crystal  case  functional  remark  initial-state Ga 1s core-level shift (CLS) from the mean Ga binding energy in the defect-free film [eV]  initial-state Ga 1s core-level shift (CLS) from the same atom's binding energy in the pristine structure [eV]
low-density a-InGaZnO4 (ρ = 4.75 g/cm³)  Ga atom (bonded to 4 O; 3.34 Å from the defect) at interstitial H (charge +1; as a hydroxyl; nearest metals Ga at 2.4 Å, In at 2.6 Å, Zn at 2.8 Å, Ga at 3.2 Å and Zn at 3.3 Å)  r2SCAN meta-GGA  not checked against measurements; a learned potential made the glass; without the cell's charged background, about 0.2 eV higher per unit of positive charge; with the core hole its sign may differ  -0.18  0.14